Calculated properties

| compound | symmetry | method | result |
|---|---|---|---|
| TaNbW2 | P4/mmm | r²SCAN | Ta 5d PDOS at EF (states/eV/Ta atom) 0.49; Nb 4d PDOS at EF (states/eV/Nb atom) 0.49; W 5d PDOS at EF (states/eV/W atom) 0.67 |
| Bi4Pt2Rh | C2/m | r²SCAN | Rh 4d PDOS at EF (states/eV/Rh atom) 0.61; Pt 5d PDOS at EF (states/eV/Pt atom) 0.26; Bi 6s PDOS at EF (states/eV/Bi atom) 0.039; Bi 6p PDOS at EF (states/eV/Bi atom) 0.40 |
| Cu3Li4KF12 | Im-3 | r²SCAN | Cu 3d PDOS at EF (states/eV/Cu atom) 2.33; F 2p PDOS at EF (states/eV/F atom) 0.66 |
| Rh14FeMo | P4/mmm | r²SCAN | Mo 4d PDOS at EF (states/eV/Mo atom) 0.66; Fe 3d PDOS at EF (states/eV/Fe atom) 0.57; Rh 4d PDOS at EF (states/eV/Rh atom) 1.08 |
| AlMgSr2 | P4/mmm | r²SCAN | Sr 4d PDOS at EF (states/eV/Sr atom) 0.68; Al 3p PDOS at EF (states/eV/Al atom) 0.82 |
| Ac3NpN4 | Pmn21 | r²SCAN | Ac 6d PDOS at EF (states/eV/Ac atom) 0.017; Ac 5f PDOS at EF (states/eV/Ac atom) 0.007; Np 6d PDOS at EF (states/eV/Np atom) 0.085; Np 5f PDOS at EF (states/eV/Np atom) 0.81; N 2p PDOS at EF (states/eV/N atom) 0.006 |
| Ga2InPd7 | I4/mmm | r²SCAN | Pd 4d PDOS at EF (states/eV/Pd atom) 0.13; In 5s PDOS at EF (states/eV/In atom) 0.10; In 5p PDOS at EF (states/eV/In atom) 0.20; Ga 4s PDOS at EF (states/eV/Ga atom) 0.049; Ga 4p PDOS at EF (states/eV/Ga atom) 0.27 |
| Sn2Mg2Ca | I4/mmm | r²SCAN | Ca 3d PDOS at EF (states/eV/Ca atom) 0.28; Sn 5s PDOS at EF (states/eV/Sn atom) 0.053; Sn 5p PDOS at EF (states/eV/Sn atom) 0.36 |
| InZn2Mg2 | Cmmm | r²SCAN | Zn 3d PDOS at EF (states/eV/Zn atom) 0.007; In 5s PDOS at EF (states/eV/In atom) 0.091; In 5p PDOS at EF (states/eV/In atom) 0.46 |
| Au3Ba6Br2 | C2/m | r²SCAN | Ba 5d PDOS at EF (states/eV/Ba atom) 0.69; Au 5d PDOS at EF (states/eV/Au atom) 0.014; Br 4p PDOS at EF (states/eV/Br atom) 0.037 |
| Al4Cu3PtCa2 | P-4m2 | r²SCAN | Ca 3d PDOS at EF (states/eV/Ca atom) 0.46; Pt 5d PDOS at EF (states/eV/Pt atom) 0.28; Cu 3d PDOS at EF (states/eV/Cu atom) 0.10; Al 3p PDOS at EF (states/eV/Al atom) 0.54 |
| Ti2Zn2Al7 | C2/m | r²SCAN | Ti 3d PDOS at EF (states/eV/Ti atom) 0.85; Zn 3d PDOS at EF (states/eV/Zn atom) 0.014; Al 3p PDOS at EF (states/eV/Al atom) 0.18 |